First-principles data

tetragonal MgF₂ (space group #136), rutile-type structure, in shear on (001) along [010], other stresses relaxed by HSE06 on r²SCAN geometries (remark: on a coarse k-mesh that may miss the band edges) -> band gap at the r2SCAN maximum stress 8.08 eV